DFT results

## Pt3Ti (space group I4/mmm)
r2SCAN results
resistivity from phonons at 300 K (in the basal plane): 25.36 μΩ cm
resistivity from phonons at 300 K (along c): 13.89 μΩ cm
electron-phonon coupling constant λ: 0.294
electrons' mean free path at 300 K: 8.482 nm

## ZnVCaF6 (space group P312)
TASK results
largest spin moment on one atom: 2.805 μB

## MoB3 (space group C2/m)
r2SCAN+rVV10 results
volume: 8.5 Å³/atom

## BiKO2 (space group C2/c)
r2SCAN results
lowest optical phonon at the zone centre (negative if imaginary): 65.76 cm⁻¹
mean electronic relative permittivity: 3.944
long-wavelength refractive index (mean over directions): 1.986

## Nb8Ag (space group I4/mmm)
PET-OMat-S (machine-learned potential) results
lowest optical phonon at the zone centre (negative if imaginary): 98.82 cm⁻¹

## ordered Zn0.5Hg0.5C2N2Se1.5S0.5 (space group P1)
r2SCAN results
lowest optical phonon at the zone centre (negative if imaginary): 35.54 cm⁻¹

## In2GeTe (space group I-42d), -1.6% biaxial strain in the (001) plane
PET-MAD-S 1.6 (machine-learned potential) results
energy relative to the unstrained cell: 2.899 meV/atom
mean in-plane stress, positive in tension: -0.899 GPa

## Zr3P2O3 (space group Cmcm)
PBEsol results
remark: without LO-TO splitting
highest zone-center phonon frequency: 631 cm-1

## CoCd2O3 (space group Cc)
HSE06 results
remark: not the ground state; doubtful: it includes the strain energy of another functional's geometry
formation energy: -1.17 eV/atom

## ordered BiSbS0.5Te2.5 (space group R3m)
HSE06 results
mean electron effective mass: 0.20 m_e

## PdIrO4 (space group Cmmm), biaxial ε∥ = +1.5%, (001) plane
PBEsol results
remark: doubtful
volume: 10.9 Å³/atom

## HfScB4 (space group P6/mmm), 1 + 1 superlattice
r2SCAN+rVV10 results
formation energy: -1.02 eV/atom

## ordered PtSi0.75Ge0.25 (space group R3m)
LDA results
remark: doubtful
density of states within about 0.2 eV of the Fermi level: 0.193 states/eV per atom

## GaMg7 (space group P-6m2)
PBEsol results
density of states within about 0.2 eV of the Fermi level: 0.415 states/eV per atom

## 2H-VTe2
PBEsol+DMFT results
theoretical band gap: 0.00 eV

## GaNaS2 (space group P-3m1), at the lattice parameters of NaInS2
HSE06 results
theoretical smallest direct gap: 2.592 eV